{"formula": "single Mo adatom on Al(111) with Ru in a quarter of its top layer", "xc": "r²SCAN+rVV10", "remark": "this method missed its lab check on metal adatoms; functionals disagree on its spin; the added element's arrangement is assumed; one such structure, met by chance", "adsorption energy vs. the gas-phase atom in the incorporated or restructured geometry [eV]": -4.052}
{"formula": "single C adatom on a MoTe₂ monolayer", "xc": "r²SCAN+rVV10", "remark": "not checked against measurements; one such structure, met by chance", "adsorption energy vs. the gas-phase atom in the incorporated or restructured geometry [eV]": -4.955}
{"formula": "single Fe adatom on Cl-terminated Si(111) (one Cl per surface Si atom)", "xc": "r²SCAN+rVV10", "remark": "this method missed its lab check on metal adatoms; one such structure, met by chance", "adsorption energy vs. the gas-phase atom in the incorporated or restructured geometry [eV]": -3.247}
{"formula": "single Si adatom on 4H-SiC(0001), with one H on each top Si atom", "xc": "r²SCAN+rVV10", "remark": "not checked against measurements; one such structure, met by chance", "adsorption energy vs. the gas-phase atom in the incorporated or restructured geometry [eV]": -2.922}